Simulation summary

1. Li2MgIn in Fm-3m, r2SCAN structure: LAK + Boltzmann transport with a constant mean free path (remark: the same calculation in r2SCAN missed its lab check) ordinary R_H at 295 K (low-field limit, negative if electron-like) 1.18 ×10⁻¹⁰ m³/C
2. cesium copper selenide CsCu₄Se₃ in No. 123, cell and coordinates from the r²SCAN meta-GGA: HSE06 + Boltzmann transport with a constant relaxation time (remark: the same calculation in r2SCAN missed its lab check on Hall coefficients for a constant mean free path; so anisotropic that a polycrystal's value can lie far from the mean) ordinary Hall effect (OHE) coefficient in a weak a-axis magnetic field at 295 K (negative for electrons) 5.09 ×10⁻¹⁰ m³/C, ordinary part of the weak-field Hall coefficient at 295 K for H//c (R_H < 0 if electron-like) 5.28 ×10⁻¹⁰ m³/C, direction-averaged initial slope dρ_H/dB of the ordinary Hall resistivity at 295 K (negative if electron-like) 5.16 ×10⁻¹⁰ m³/C
3. Ca5Au3 in I4/mcm, r2SCAN structure: r2SCAN + Boltzmann transport with a constant mean free path (remark: this method missed its lab check; a component's sign depends on the scattering that is assumed) ordinary Hall effect (OHE) coefficient in a weak a-axis magnetic field at 295 K (negative for electrons) -9.79 ×10⁻¹⁰ m³/C, ordinary part of the weak-field Hall coefficient at 295 K for H//c (R_H < 0 if electron-like) 1.38 ×10⁻¹⁰ m³/C, direction-averaged initial slope dρ_H/dB of the ordinary Hall resistivity at 295 K (negative if electron-like) -6.07 ×10⁻¹⁰ m³/C
4. nickel zinc boride Ni₃ZnB₂ in No. 12, r2SCAN-optimized geometry with lattice parameters b < c < a: r2SCAN + Boltzmann transport with a constant relaxation time (remark: this method missed its lab check on Hall coefficients for a constant mean free path) direction-averaged initial slope dρ_H/dB of the ordinary Hall resistivity at 295 K (negative if electron-like) 0.897 ×10⁻¹⁰ m³/C
5. OsAl in Pm-3m: PBEsol + Boltzmann transport with electron-phonon scattering (remark: the same calculation in r2SCAN missed its lab check on Hall coefficients for a constant mean free path) ordinary R_H at 295 K (low-field limit, negative if electron-like) 1.18 ×10⁻¹⁰ m³/C, μ_Hall (T = 295 K, e-ph scattering only) 19 cm² V⁻¹ s⁻¹
6. CaCu4In in F-43m, r2SCAN structure: LAK + Boltzmann transport with a constant mean free path (remark: the same calculation in r2SCAN missed its lab check; the mean Hall coefficient's sign depends on the scattering that is assumed) ordinary R_H at 295 K (low-field limit, negative if electron-like) 0.231 ×10⁻¹⁰ m³/C
7. RhGa₃ intermetallic in No. 63, r2SCAN-optimized geometry with lattice parameters a < c < b: LAK + Boltzmann transport with a constant mean free path (remark: the same calculation in r2SCAN missed its lab check) ordinary Hall effect (OHE) coefficient in a weak a-axis magnetic field at 295 K (negative for electrons) 3.20 ×10⁻¹⁰ m³/C, ordinary Hall effect (OHE) coefficient in a weak b-axis magnetic field at 295 K (negative for electrons) 1.66 ×10⁻¹⁰ m³/C, ordinary part of the weak-field Hall coefficient at 295 K for H//c (R_H < 0 if electron-like) 0.879 ×10⁻¹⁰ m³/C, direction-averaged initial slope dρ_H/dB of the ordinary Hall resistivity at 295 K (negative if electron-like) 1.91 ×10⁻¹⁰ m³/C
8. ZrBi intermetallic in No. 63, r²SCAN geometry, a < b < c setting: HSE06 + Boltzmann transport with a constant relaxation time (remark: the same calculation in r2SCAN missed its lab check on Hall coefficients for a constant mean free path) ordinary Hall effect (OHE) coefficient in a weak a-axis magnetic field at 295 K (negative for electrons) -4.05 ×10⁻¹⁰ m³/C, ordinary Hall effect (OHE) coefficient in a weak b-axis magnetic field at 295 K (negative for electrons) 5.97 ×10⁻¹⁰ m³/C, ordinary part of the weak-field Hall coefficient at 295 K for H//c (R_H < 0 if electron-like) 1.75 ×10⁻¹⁰ m³/C, direction-averaged initial slope dρ_H/dB of the ordinary Hall resistivity at 295 K (negative if electron-like) 1.23 ×10⁻¹⁰ m³/C